DFT results

LAK on r2SCAN geometries run on non-crystalline In–Ga–Zn oxide with [In]:[Ga]:[Zn] = 1:2:1, Ga atom (neighbours O at 1.91, 1.92, 1.94 and 2.02 Å; H at 1.60 Å; nearest metal Ga at 2.93 Å; 1.6 Å from the defect) at an O vacancy holding one H (charge -1; as H on metal; the missing O was bonded to 1 In and 2 Ga; nearest metals Ga at 1.7 Å, Ga at 2.1 Å, Ga at 2.5 Å, In at 3.2 Å and In at 3.4 Å) (remark: such values missed their lab check; a learned potential made the glass; metals trap two of the electrons, and in HSE06 such forms are almost never as stable as charge +1; includes a lasting rearrangement of the glass) finished: ⁷¹Ga NMR quadrupolar coupling parameter C_Q = 7.9 MHz, asymmetry η_Q of the quadrupole coupling tensor = 0.83